rev-vdW-DF2//r²SCAN+rVV10 run on bare Ru(0001) surface, reaction RuO4 → RuO3* + O* at a full inhibitor layer of CF3COOH (bound by CF3COOH → C2O2F3* + ½ H2; 6.3 per nm²), less one molecule per cell,, supercell area of 1.57 nm² (remark: not checked against measurements; the inhibitors move aside, over an unknown barrier) finished: E(adsorbed products) − E(separated reactants) = -4.08 eV
DD-r²SCAN run on InGaZnO₄ (indium gallium zinc oxide) [P2/m, #10], fluorine interstitial, cation-ordered structure, lowest-energy configuration for each charge state (remark: not checked against measurements) finished: lowest principal value of the defect elastic dipole, q = -1, Fermi energy at the valence-band maximum (expansion positive) = 2.1 eV, middle eigenvalue of the elastic dipole tensor, charge state -1, E_F at the valence band maximum (positive for lattice expansion) = 9.9 eV, maximum principal elastic dipole, charge -1, E_F − E_VBM = 0 (positive for expansion) = 13.7 eV
r2SCAN run on indium zinc oxide (amorphous, 2 In per 1 Zn), Zn atom (neighbours O at 2.04, 2.04, 2.07 and 2.20 Å; H at 1.72 Å; nearest metal Zn at 2.86 Å; 1.72 Å from the defect) at an O vacancy holding two H (charge +2; as one H on metal and a hydroxyl; the missing O was bonded to 2 In and 2 Zn; nearest metals In at 2.0 Å, Zn at 2.1 Å, In at 2.7 Å, Zn at 3.3 Å and Zn at 3.4 Å) (remark: not checked against measurements; a learned potential made the glass; without the cell's charged background, about 0.2 eV higher per unit of positive charge; with the core hole its sign may differ) finished: initial-state Zn 1s core-level binding energy shift relative to the Zn average in the defect-free film = 0.30 eV, initial-state Zn 1s core-level binding energy shift relative to the same atom in the defect-free structure = 0.36 eV
r²SCAN-D4//ωB97X-D3(BJ) run on removal of one iodine atom from an isolated TaI₅ molecule to leave TaI₄ (remark: not checked against measurements) finished: dissociation energy at 0 K = 1.98 eV
r²SCAN+rVV10//rev-vdW-DF2 run on reaction CCC* → C2* + C* on Si-terminated ZrSi2(021) (axes c < a < b) (remark: not checked against measurements) finished: surface reaction energy ΔE, each adsorbate in its own cell = -0.20 eV
PBEsol run on aminated monoclinic HfO2(001), with 3.8 bridging NH2 and 3.8 bridging OH per nm², band of the bend of OH bonded to two Hf (the lower in wavenumber of 2 such; 4 modes per cell), simulation cell of 1.1 nm² (remark: not checked against measurements; rough, from few k-points) finished: total in-plane IR intensity per cell (both components added) = 320 km/mol
r2SCAN run on indium gallium oxide (amorphous, 1 In per 1 Ga), Ga atom (with a share of the trapped electrons; neighbours O at 1.88, 1.90 and 1.96 Å; nearest metal Ga at 2.43 Å; 3.1 Å from the defect) at interstitial H (charge -1; as a hydroxyl; nearest metals Ga at 2.4 Å, In at 2.6 Å, Ga at 2.9 Å, Ga at 3.0 Å and Ga at 3.1 Å) (remark: a learned potential made the glass; metals trap two of the electrons, and in HSE06 such forms are almost never as stable as charge +1; includes a lasting rearrangement of the glass) finished: increase in s-electron count within the atomic sphere relative to the same atom without the defect = 0.13
r²SCAN+rVV10 run on silicon-rich amorphous SiN:H containing 13 at.% hydrogen (modeled as Si₅₂N₅₆H₁₆), reaction Si-H + HF → Si-F + H2 of one molecule with one Si-H bond, at one 1.47 Å bond picked as typical, with the attacked Si bonded to 1 H and 3 N, and the leaving H to 1 Si, with the molecule beside it, before it reacts (remark: the glass is a bond-switching model) finished: Bader charge on Si at the site of attack = 3.04 e, partial charge (Bader) on the leaving H = -0.68 e, net Bader charge on the reacting molecule's F = -0.80 e, Bader charge on the transferred H atom = 0.70 e
r²SCAN+rVV10//rev-vdW-DF2 run on dissociation of adsorbed CH₃CHC into adsorbed CH₂CHC and H on Mo/N-terminated β-Mo₂N(001) (remark: the same calculation in rev-vdW-DF2 missed its lab check) finished: transition-state energy relative to the adsorbed reactant = 0.81 eV
r2SCAN run on In-Ga-Zn oxide (amorphous, 1:1:4 metal atomic ratio), Zn atom (bonded to 4 O; 3.74 Å from the defect) at an O vacancy holding one H (charge -1; as H on metal; the missing O was bonded to 4 Zn; nearest metals Zn at 1.5 Å, Zn at 1.7 Å, In at 2.1 Å, Zn at 2.7 Å and Zn at 3.3 Å) (remark: not checked against measurements; a learned potential made the glass; it may ionize in a larger cell; metals trap two of the electrons, and in HSE06 such forms are almost never as stable as charge +1; without the cell's charged background, about 0.2 eV higher per unit of positive charge; with the core hole its sign may differ) finished: initial-state Zn 1s core-level binding energy shift relative to the Zn average in the defect-free film = 0.03 eV, initial-state Zn 1s core-level binding energy shift relative to the same atom in the defect-free structure = 0.01 eV
r²SCAN+rVV10 run on Ca/Si co-substituted wurtzite AlN with cation-site fractions of 16.7% Ca and 16.7% Si, (0001)-oriented film at -3% biaxial strain, single Al₃₂Ca₈Si₈N₄₈ special quasirandom structure finished: mean Z* of N normal to the c axis = -2.60 e, Z*_33(N), mean, with axis 3 along c = -2.70 e
rev-vdW-DF2 run on one I-for-Al substitution 1.1 Å deep in Al₃Ti(110) with Al termination, I displaced from the lattice site after relaxation finished: signed vertical distance of I above the clean slab's top atoms = 0.59 Å, distance of I from the ideal lattice position = 1.70 Å, nearest-neighbor I–Al distance = 2.91 Å, nearest-neighbor I–Ti distance = 3.11 Å, Bader charge on I = -0.83 e, largest host-lattice atomic displacement u_max = 0.33 Å
ωB97M-V//ωB97X-D3(BJ) run on gaseous Si(OH)3, name: trihydroxosilicon finished: cation relaxation energy (E_relaxed − E_neutral geometry) = -1.53 eV, negative-ion energy change on relaxing from the neutral's geometry = -0.69 eV
PBEsol ΔSCF on r²SCAN+rVV10 geometries run on low-cristobalite SiO₂ (101) facet terminated by single silanols at 4.9/nm², O atom (in C4H15HfN2O3Si; bonded to H and Hf; one of 2 alike) of the adsorbed product of the step Hf-O-H* + SiH(NMe2)3 → Hf-O-SiH(NMe2)2* + HNMe2 (earlier: HfCl4 binds at O-H and loses Cl as HCl, then H2O replaces the grafted group's Cl with OH, releasing HCl (three times)), surface coverage 0.61 nm⁻² (remark: not checked against measurements; the product may have lower forms) finished: O 1s binding energy shift relative to O bonded to 2 H in gas-phase H₂O = -2.29 eV
r²SCAN+rVV10 run on H–Si(111) (one Si–H bond per surface Si), band of the Si-Si stretch of Si bonded to three C and Si (mixed with the motion of the slab's own bonds; one mode per cell) at the reacting site after the step Si-H* + SiMe3(NMe2) → Si-SiMe3* + HNMe2, simulation cell of 1.2 nm² (remark: the product may have lower forms; less sure, as it couples to atoms that were held) finished: contrib. of named motion to band = 60 %
r²SCAN with HSE06 band edges run on Pb₂ZrTiO₆ (lead zirconate titanate 50/50) [R3m, #160], substitutional tungsten on the zirconium site (remark: a charge may not be stable) finished: zero-phonon line for hole capture in charge state +1 = 2.96 eV, Franck-Condon shift d_FC for capture of a hole by a center of charge +1 = 0.88 eV, mean phonon energy E_ph for capture of a hole by the +1 charge state = 69 meV, classical NMP hole-capture barrier (initial charge state +1) = 1.23 eV, PL band width W(300 K) for hole capture by the +1 state = 0.62 eV
CCSD(T)//ωB97X-D3(BJ) run on gas-phase dissociation BMe(OH) → B(OH) + CH3 (remark: not checked against measurements) finished: dissociation energy at 0 K = 2.25 eV
ωB97M-V//ωB97X-D3(BJ) run on gas-phase bond cleavage in C₂F₃I⁺ yielding neutral F and a rearranged isomer of CFICF⁺, parent molecule: trifluoroiodoethylene (remark: not checked against measurements) finished: E_diss at 0 K = 5.18 eV
r²SCAN+rVV10 run on Mg/Ti co-substituted wurtzite GaN with cation-site fractions of 16.7% Mg and 16.7% Ti, (0001)-oriented film at 0% biaxial strain, single Ga₃₂Mg₈Ti₈N₄₈ special quasirandom structure finished: mean Ga charge state from Bader partitioning, positive for electron loss = 1.65 e, mean Mg charge state from Bader partitioning, positive for electron loss = 1.70 e, mean Ti charge state from Bader partitioning, positive for electron loss = 2.04 e, mean N charge state from Bader partitioning, positive for electron loss = -1.73 e
r²SCAN-D4//ωB97X-D3(BJ) run on formation of MoO₂(SiCl₃)Cl from MoO₂Cl₂ and SiCl₂ via gas-phase insertion (remark: the same calculation in ωB97M-V missed its lab check on transition metals' reaction enthalpies; a species has a lower, rearranged form) finished: ΔH of reaction at 298 K = -120.2 kJ mol⁻¹
r²SCAN+rVV10 run on W(CO)₆ adsorbed on OH-terminated 4H-SiC(0001), with one OH on each top Si atom, molecular adsorption, coverage 1.02 nm⁻² (remark: not checked against measurements; an idealized termination) finished: E_ads (negative for stable adsorption) = -0.42 eV
r2SCAN run on As_2O≡Ga• near Al₂O₃ on cation-terminated In₀.₅Ga₀.₅As(001), 0.5 Å into the In0.5Ga0.5As from interface 2, the lower cation-terminated (001) face of In0.5Ga0.5As against Al2O3, total charge 0, reaction: Ga• + HCl → Ga-Cl + H (remark: one path at one site in one model; the dangling bond's spin starts on another atom; the released atom ends up bonded, not free; the products have a lower arrangement; not checked against measurements) finished: activation energy of the reverse reaction = 1.16 eV, ΔE = E_final − E_initial = -1.10 eV
transition-state theory on optB88-vdW//r²SCAN+rVV10 run on bare C54-TiSi2(001), tetraisopropoxohafnium adsorbed, 1.57 nm² cell, gas at 10 Pa (remark: not checked against measurements; includes a rearrangement of the surface; the slab has a lower form) finished: base-10 logarithm of the equilibrium fractional coverage of the intact adsorbate at 250 °C, without reactions = 0.0
PBEsol run on single Ta atom adsorbed on Ti(0001), without surface reaction (remark: the same calculation in r2SCAN+rVV10 missed its lab check; the program warned about an electronic state; the slab's magnetism may be an artefact) finished: −E_ads, relative to the free atom (positive for stable adsorption) = 6.87 eV
one-shot HSE06 on r²SCAN+rVV10 orbitals and geometries run on slab model of the tetragonal ZrO₂ (001) surface (P42/nmc, free-standing, 8 cation layers), clean slab, indexed to a 3.6 × 3.6 × 5.2 Å bulk cell (remark: not checked against measurements; the k-mesh can miss a band edge) finished: electron affinity (EA) based on the bulk conduction band edge, averaged over the top and bottom surfaces = 3.07 eV
r²SCAN on r²SCAN+rVV10 geometries run on Ce_Hf at the 180° domain wall on (100) in polar orthorhombic Hf₀.₅Zr₀.₅O₂ (space group Pca2_1), with the tetragonal pattern reversed and the polar layers in register, cations ordered in planes that alternate along c, charge 0, defect at (0, 0, 0) of the non-polar parent's cell, one defect per 51 Å² of wall, wall moving with oxygen crossing the cation plane (remark: not checked against measurements; the wall slides freely from some places) finished: highest overall energy barrier for domain-wall motion past the defect in the easier direction = 0.361 eV, highest overall energy barrier for domain-wall motion past the defect in the harder direction = 0.410 eV
scalar-relativistic MP2 run on Sc + Ga system (two neutral atoms in free space), lowest-energy electronic solution found, vs. two non-interacting atoms (remark: not checked against measurements) finished: two-body interaction energy at 0.2 Å separation = 11867.0 eV, two-body interaction energy at 0.25 Å separation = 7219.4 eV, two-body interaction energy at 0.3 Å separation = 4664.1 eV, two-body interaction energy at 0.35 Å separation = 3185.7 eV, two-body interaction energy at 0.4 Å separation = 2278.5 eV, two-body interaction energy at 0.45 Å separation = 1646.3 eV
ωB97M-V//ωB97X-D3(BJ) run on electron-impact fragmentation of SiF(OH)₃ gas into the cation Si(OH)₃⁺ and the atomic anion F⁻ (remark: not checked against measurements) finished: thermodynamic energy threshold E_thr at 0 K = 10.32 eV
r2SCAN run on amorphous In-Ga-Zn oxide (In:Ga:Zn = 5:1:6), O atom (neighbours Zn at 1.98 Å (which has 4 O), Zn at 2.00 Å (4 O), In at 2.14 Å (4 O), In at 2.23 Å (6 O); 3.18 Å from the defect) at an O vacancy (charge +1; the missing O was bonded to 2 In and 2 Zn; nearest metals In at 1.7 Å, In at 2.1 Å, Zn at 2.4 Å, Zn at 2.7 Å and Zn at 2.9 Å) (remark: not checked against measurements; a learned potential made the glass; it may ionize in a larger cell; this form is never the stable one in HSE06) finished: Fermi contact coupling A_iso of ¹⁷O = -47.5 MHz, principal value of A(¹⁷O) with the smallest magnitude = -35.9 MHz, intermediate-magnitude ¹⁷O A-tensor principal component = -36.0 MHz, largest-magnitude principal component of the oxygen-17 hyperfine interaction = -70.7 MHz
ωB97M-V//ωB97X-D3(BJ) run on oxidative addition Ir(acac)(CO) (g) + SiH₂Cl₂ (g) → IrH(SiHCl₂)(acac)(CO) (g), acac: acetylacetonate (remark: this method missed its lab check on transition metals' reaction enthalpies) finished: ΔH of reaction at 298 K = -269.8 kJ mol⁻¹, Δ_rG(100 °C, 1 bar) = -205.8 kJ mol⁻¹, Δ_rG(200 °C, 1 bar) = -187.7 kJ mol⁻¹, Δ_rG(300 °C, 1 bar) = -169.7 kJ mol⁻¹, Δ_rG(400 °C, 1 bar) = -151.8 kJ mol⁻¹
HSE06+rVV10 on r²SCAN+rVV10 geometries run on one Ta atom on free-standing monolayer 1T-PtSe2 with two Se vacancies, one in each face and as close as they can be, where it lands, in a periodic sheet of 46 atoms finished: HOMO energy relative to the vacuum level on the atom's side = -5.51 eV, bottom empty electronic level, measured from the vacuum level on the side where the atom sits = -4.70 eV
r²SCAN+rVV10 run on amorphous LaAlO3, reaction La-O + HF → La-F + H-O of one molecule with one La-O bond, at one 2.5 Å bond picked as typical, with the attacked La bonded to 8 O, and the leaving O to 1 Al and 3 La at angles of 92°, 98° and 104° to the bond (remark: this method missed its lab check on reaction energies; a learned potential made the glass; other bonds change too; the search is unsure in glasses with a metal; the molecule falls apart with no barrier) finished: ΔG_rxn (25 °C, each gas at 1 bar) = -0.64 eV, ΔG_rxn (400 °C, each gas at 1 bar) = -0.08 eV, ΔG_rxn (900 °C, each gas at 1 bar) = 0.64 eV